| crystal | space group | system | functional | remark | result |
|---|---|---|---|---|---|
| HfZrO4 | Pc | N on O's site next to Sr on Hf's site, polar orthorhombic phase, Hf and Zr in alternate (001) planes, charge +2, spin 1/2, on the O site with 2 Hf and 1 Zr at a mean 2.11 Å, about C1 symmetry, nucleus: O with 1 N at 1.32 Å, 1 Hf at 2.17 Å, 1 Zr at 2.44 Å and 1 Sr at 2.49 Å, 1.32 Å from the atom with the most spin | DFT-HSE06 | - | ¹⁷O A-tensor eigenvalue of smallest magnitude 13.9 MHz; principal component of A(¹⁷O) with the second-largest magnitude 16.3 MHz; ¹⁷O principal hyperfine coupling constant (largest in magnitude) -82.6 MHz; core-polarization contribution to the ¹⁷O isotropic hyperfine coupling constant 25.0 MHz |
| α-quartz GeO$_2$ | - | Hf$_{\mathrm{Ge}}$-P$_{\mathrm{Ge}}$ associate, global-minimum configuration found for each charge state | DD-r²SCAN | not checked against measurements | relaxation volume in charge state +1 with the Fermi level at the valence band maximum 8.9 Å^3; relaxation volume at charge +1, Fermi level at the bottom of the conduction band 16.5 Å^3; rate of change of the formation energy with equibiaxial tensile strain in (001), charge +1, Fermi level at the top of the valence band -36 meV/%; strain derivative of the defect formation energy for uniaxial stress along [100] (tensile strain positive), charge state +1, E$_F$ at the VBM, minimum over defect orientations -42 meV/%; maximum strain derivative of the defect formation energy over orientations, uniaxial tension along [100], charge state +1, Fermi level at the VBM 38 meV/% |
| reaction MoHCp(CO)3* → MoHCp(CO)2* + CO* on Mo(110) precovered with 11.4 O per nm² | - | 1.75 nm² of surface per periodic cell | harmonic transition-state theory on r²SCAN+rVV10//rev-vdW-DF2 | the same calculation in rev-vdW-DF2 missed its lab check on clean surfaces' barriers; a bond is so stretched that an adsorbate may be little more than its pieces; it may split as it lands; the layer has a lower arrangement that the search missed; may be too fast, as any rise to the separated fragments isn't counted | log10 k$_{fwd}$ (s⁻¹) at 200 °C 7.4; log10 k$_{fwd}$ (s⁻¹) at 300 °C 8.3; log10 k$_{fwd}$ (s⁻¹) at 400 °C 8.9 |
| α-Al$_2$O$_3$ | R$\bar{3}$c | Zn$_{\mathrm{Al}}$-Zr$_{\mathrm{Al}}$ associate, charge +1, spin 1/2, about C1 symmetry, nucleus: O with 3 Al at 1.86 to 2.02 Å, with the most spin | DFT-HSE06 | - | net p-electron spin within the atom's projector augmented-wave sphere 0.566 electrons |
| dissociative ionization of gas-phase WCl$_4$Br by electron impact to give WCl$_4$⁺ + Br + 2e⁻ | - | - | CCSD(T)//ωB97X-D3(BJ) | not checked against measurements; some of this molecule's thresholds have a large triples correction | 0 K thermochemical limit for the reaction 10.24 eV |
| bixbyite In2O3 | Ia-3 | Mo on In's site next to interstitial O, charge 0, C1 symmetry, local vibrational mode: the 4th highest of 6, mostly of atoms other than the defect's O | DFT-r2SCAN | its lab check passed, but had no case like this; may lie within the host's longitudinal optical band | ω$_{harm}$ 657 cm^-1; ¹⁸O-labelled mode wavenumber in the harmonic approximation (label replacing the ¹⁶O of the defect) 654 cm^-1; localized-mode frequency in the harmonic approximation with an O at 2.49 Å from the defect's O labeled as ¹⁸O rather than ¹⁶O 646 cm^-1 |
| one additional O atom incorporated in an amorphous Ti$_{38}$B$_{25}$N$_{37}$ matrix | - | average over simulation cells, zero-point energy not included | DFT-r2SCAN | not checked against measurements; a cell of the glass isn't fully settled; a most stable site has a host atom moved to another place, and a lower one may have been missed; a site's energy may be too low, if the glass itself settled; a learned potential made the glass | incorporation energy per atom at the most stable site (triplet O$_2$ gas reference) -4.69 eV |
| rearranged form of amorphous HfO2 with F, then modified (O replaced by 2 F: 3.3 per nm²) | - | recoil ejection of HfF5 from the surface, kick along the outward normal to the group HfF5 as a whole with ligands that it shared with its neighbours, which has 1 Hf-O, 1 Hf-F and 4 F-Hf bonds to the surface and whose Hf lies 2.21 Å below the highest atom, 1.19 nm² cell at 0 K, one trajectory after a recoil of 15.99 eV | r²SCAN molecular dynamics | may be off, as the trajectory didn't conserve energy well; a learned potential made the glass | maximum pull-back force F$_{max}$(HfF$_5$) 5.83 eV/Å; HfF$_5$ displacement along the outward normal at peak force 0.61 angstrom; HfF$_5$ desorption angle, measured from the normal as it comes clear 8 °; surface-parallel component of the HfF$_5$ translational energy at escape 0.10 eV; rovibrational kinetic energy of HfF$_5$ as it clears the surface 2.31 eV; kinetic energy E$_k$ of the slab as the HfF$_5$ comes free of the surface 1.33 eV |
| initially bare Ru(10-10), after adsorbing 2.2 Br per nm² | - | 0.92 nm² cell | RPBE//r²SCAN+rVV10 | its electronic state is in doubt; r2SCAN+rVV10 missed its lab check on level shifts; r2SCAN+rVV10's magnetism here may be an artefact | work function 4.79 eV; modification-induced work function change, ΔΦ 0.23 eV |
| Ga-Zn-O in the amorphous phase (Ga:Zn at. ratio 2:1) | - | O atom (bonded to 1 Ga and 2 Zn; 3.18 Å from the defect) at an O vacancy holding one H (charge +1; as H on metal; the missing O was bonded to 2 Ga and 1 Zn; nearest metals Ga at 1.6 Å, Zn at 1.9 Å, Ga at 2.1 Å, Zn at 3.4 Å and Zn at 3.7 Å) | DFT-r2SCAN | not checked against measurements; a learned potential made the glass; without the cell's charged background, about 0.2 eV higher per unit of positive charge; with the core hole its sign may differ | O 1s binding energy shift in the initial-state approximation, relative to the O mean in the pristine film -0.32 eV; initial-state O 1s core-level binding energy shift relative to the same atom in the defect-free structure -0.18 eV |
| hydroxylated (101) face of α-cristobalite SiO$_2$ with 4.9 OH nm⁻² present as single silanols | - | band of the bend of CH bonded to two C and O (mixed with the umbrella of CH3 bonded to C; 2 modes per cell) at the reacting site after the step O-SiMe3* + AlMe2(OiPr) → O-AlMe(OiPr)* + SiMe4 (earlier: SiMe3(NMe2) binds at O-H and loses NMe2 as HNMe2), cell covering 1.6 square nanometres | r²SCAN+rVV10 | not checked against measurements; the product may have lower forms | IR intensity per cell from the dynamic dipole normal to the surface 7.2 km/mol |
| Al(CH$_3$)$_2$Cl on Al/Rh-terminated RhAl(110) with 7.9 preadsorbed CH$_3$ per nm² | - | 1.01 nm² of surface per periodic cell | rev-vdW-DF2 | - | net Bader charge of the adsorbate -0.01 e; adsorption-induced work function shift Δφ 0.47 eV; largest harmonic frequency of the adsorbed species 3009 cm^-1 |
| copper incorporated at one Al lattice site 2.9 Å beneath the NiAl(100) surface (Al-terminated) | - | - | rev-vdW-DF2 | - | z(Cu) − z(top atoms of clean surface) -2.82 angstrom; Cu displacement from the ideal lattice site 0.03 angstrom; distance between Cu and the closest Ni atom 2.56 angstrom; distance between Cu and the closest Al atom 2.66 angstrom; partial charge on Cu from Bader analysis -0.16 e; maximum relaxation distance of any host atom 0.17 angstrom |
| near-interfacial V_Si center in a Si$_3$N$_4$-on-Si(111) stack | - | Δz = 7.0 Å into Si from interface 1, site with coordination 4 (all Si) | DFT-HSE06 | one site in one model | net spin magnetic moment in charge state -1 1 μ_B; shortest Si-Si distance across the vacancy in charge state -1 2.92 angstrom; largest Hirshfeld-projected spin on any one atom, an Si atom, charge state -1 0.24 μ_B |
| single tantalum adatom at an A-type step, with its square microfacet, on Cu(111) | - | - | transition-state theory on RPBE with r²SCAN+rVV10's prefactor | the same calculation in r2SCAN+rVV10 missed its lab check on barriers; the adatom is metastable, as it's lower once it enters or rearranges the surface; functionals disagree on its spin; only a scale, as the barrier is under 3 kT | terrace hopping rate per path at 25 °C 1e+11 s⁻¹; terrace hopping rate per path at 100 °C 1.8e+11 s⁻¹; terrace hopping rate per path at 250 °C 3.3e+11 s⁻¹; terrace hopping rate per path at 400 °C 4.7e+11 s⁻¹ |
| In-Ga-O in the amorphous phase (In:Ga at. ratio 1:2) | - | O atom (bonded to 1 In and 2 Ga; 3.73 Å from the defect) at an O vacancy (charge 0; the missing O was bonded to 2 In and 2 Ga; nearest metals Ga at 1.5 Å, In at 1.8 Å, In at 2.2 Å, Ga at 2.5 Å and Ga at 3.7 Å) | DFT-r2SCAN | not checked against measurements; a learned potential made the glass; with the core hole its sign may differ | O 1s binding energy shift in the initial-state approximation, relative to the O mean in the pristine film 0.06 eV; initial-state O 1s core-level binding energy shift relative to the same atom in the defect-free structure -0.18 eV |
| m-ZrO$_2$ | - | point defect C$_{\mathrm{i}}$, M$_{tot}$ = 1 μ_B at q = -3, M$_{tot}$ = 0 μ_B at q = -4, metastable state at q = -4 | DFT-HSE06 | one charge is never the lowest (negative U); the same atoms are lower as another defect; the host also self-traps holes; such values missed their lab check | PL FWHM (0 K, hole capture, initial charge -4) 0.45 eV |
| bilayer of GaSe-type Ga2SeTe (Se-Ga-Ga-Te from the bottom) on SnSe2 in AbC BaaB stacking | - | stacking sequence read from the bottom up, capital letters denote anions, lattice-matched by strain | DFT (LDA) | not checked against measurements; rough, as the gap is nearly or fully closed | absolute VBM position (referenced to the vacuum above) -5.001 eV; vacuum-aligned CBM (top-side vacuum reference) -5.004 eV |
| reaction Rh(hfac)(CO)2* → Rh(CO)2* + hfac* on Rh(111) precovered with 2.5 CH3 per nm² | - | 1.57 nm² cell, hfac: hexafluoroacetylacetonate | RPBE//rev-vdW-DF2 | the barrier may be too high, as the path starts above the reactants' lowest state; the search may have missed a lower arrangement of the layer | activation energy (E$_a$) relative to the adsorbed reactant state 0.65 eV; E$_{TS}$ − E(gas-phase reactant) 0.22 eV; transition-state destabilization relative to the clean surface, both energies referenced to the gas (positive = less stable) -0.26 eV |
| In-Ga-O in the amorphous phase (In:Ga at. ratio 1:5) | - | O atom (bonded to 4 Ga; 2.75 Å from the defect) at an O vacancy holding one H (charge +1; as H on metal; the missing O was bonded to 1 In and 2 Ga; nearest metals Ga at 1.6 Å, In at 2.3 Å, Ga at 2.7 Å, Ga at 2.9 Å and Ga at 3.2 Å) | DFT-r2SCAN | not checked against measurements; a learned potential made the glass; includes a lasting rearrangement of the glass; without the cell's charged background, about 0.2 eV higher per unit of positive charge; with the core hole its sign may differ | O 1s binding energy shift in the initial-state approximation, relative to the O mean in the pristine film 0.40 eV; initial-state O 1s core-level binding energy shift relative to the same atom in the defect-free structure 0.38 eV |
| N-covered Si(100) at 3.4 N atoms/nm², starting from the clean p(2×2) buckled-dimer surface | - | reaction 1/2 N2(g) → N(surface), simulation cell with a 1.18 nm² cross-section parallel to the surface | rev-vdW-DF2//r²SCAN+rVV10 | r2SCAN+rVV10 missed its lab check on metals; a rebuilt layer, which a real surface needn't reach | mean differential reaction energy over the range from zero to this coverage -1.30 eV; mean ΔE$_{rxn}$ from 1.7 nm⁻² up to this coverage -1.44 eV |
| amorphous In-Ga-Zn oxide (In:Ga:Zn = 3:1:1) | - | In atom (bonded to 5 O; to 6 O without the defect; 2.51 Å from the defect) at an O vacancy with one H 3.4 Å away (charge -1; as H on metal; the missing O was bonded to 2 In, 1 Ga and 1 Zn; the metals nearest to the vacant site are In at 1.9 Å, In at 1.9 Å, In at 2.5 Å, Zn at 2.5 Å and Ga at 3.3 Å) | DFT-r2SCAN | such values missed their lab check, which had only other elements; a learned potential made the glass; metals trap two of the electrons, and in HSE06 such forms are almost never as stable as charge +1 | ¹¹⁵In NQCC (C_Q) -234 MHz; η (EFG) 0.21 |
| bare Ir(111) substrate | - | ordered monolayer of the phosphonic acid C7H9O3P (R-PO(OH)2 → RPO3H* + ½ H2, R = benzyl), molecules packed at 4.49 per nm², 2 to a cell | optB88-vdW on rev-vdW-DF2 geometries | not checked against measurements; noisy by about 0.05 eV | Φ$_{bare}$ 5.77 eV |
| SiH$_2$IOH + H$_2$O → SiH$_2$(OH)$_2$ + HI (gas-phase protonolysis) | - | - | ωB97X-D3(BJ) | - | reacting Si-I bond length in reactant 1 2.43 angstrom; BO_Mayer(Si–I) of the reacting bond in reactant 1 1.13; Hirshfeld charge of Si in the first reactant 0.37 e; second reactant's reacting H–O bond length 0.96 angstrom; second-reactant Mayer bond order for the H–O bond that undergoes reaction 1.00 |